DFT results

Compound  Symmetry  Method  Elastic constant (C11) [GPa]  Elastic constant (C12) [GPa]  Elastic constant (C13) [GPa]  Elastic constant (C33) [GPa]  Elastic constant (C44) [GPa]
CaCu2  P6/mmm  r²SCAN  110  60.3  41.3  61.4  30.1